When BO adsorbed on the Si-terminated NbSi2(10-12) surface is calculated with RPBE//rev-vdW-DF2 (remark: the same calculation in rev-vdW-DF2 missed its lab check), the energy of formation from BH3(g), H2O(g) and H2(g) is -1.33 eV. We ran r2SCAN+rVV10//rev-vdW-DF2 on AlHCl on the (0001) surface of cobalt (remark: the same calculation in rev-vdW-DF2 missed its lab check) and found that its formation energy with respect to solid Al and gas-phase HCl is -2.06 eV. We ran r2SCAN+rVV10//rev-vdW-DF2 on SiClI2 adsorbed on Mo/Si-terminated tetragonal MoSi2(110) (remark: the same calculation in rev-vdW-DF2 missed its lab check) and found that its formation energy (gas-phase reference states: HCl, SiH4, HI, H2) is -4.89 eV. When a substitutional chlorine impurity (Cl_O) in an amorphous oxide of Ga and Zn in the atomic ratio 1:1 (at an O site with original bond lengths of 1.83 and 1.84 Å (Ga–O) and 1.98 Å (Zn–O), E_F at the CBM, relative to ½Cl2 and ½O2) is calculated with r²SCAN (remark: a learned potential made the glass; not checked against measurements; one site in one model), the E^f (q = +1) is 2.53 eV. We ran r2SCAN+rVV10//rev-vdW-DF2 on SiClI on the Si-terminated IrSi(011) surface (axes b < a < c) (remark: the same calculation in rev-vdW-DF2 missed its lab check) and found that its formation energy (gas-phase reference states: HCl, SiH4, HI, H2) is -3.63 eV. When a Ge vacancy near the interface of pseudomorphic Si0.75Ge0.25 on Si(001) (3.4 Å into the Si0.75Ge0.25 from interface 1, at a site bonded to 2 Ge + 2 Si, Fermi level at the VBM of Si0.75Ge0.25, against Ge) is calculated with r²SCAN (remark: one site in one model; not checked against measurements), the defect formation energy E_f for q = +2 is 3.84 eV and the defect formation energy E_f for q = +1 is 3.60 eV. When interstitial N2 in a-Ga2O3 (at the edge of a void, where it stays intact as N2 at net charge 0, neither N attached to a metal, electron chemical potential at the CBM, N2 gas reservoir) is calculated with HSE06 (relaxed in HSE06) (remark: a learned potential made the glass; not checked against measurements; without dispersion; one site in one model), the E^f (q = 0) is 1.22 eV. We ran HSE06 on hydrogen interstitial close to the amorphous HfO2/amorphous Al2O3 interface (0.3 Å inside a-Al2O3 from interface 2, coordinated by 1 O (q = +1) or 2 Hf (q = -1), E_F = E_V of a-HfO2, H2 molecule reference) (remark: one site in one model; not converged with the cell's size; not checked against measurements) and found that its defect formation energy E_f for q = -1 is 3.77 eV.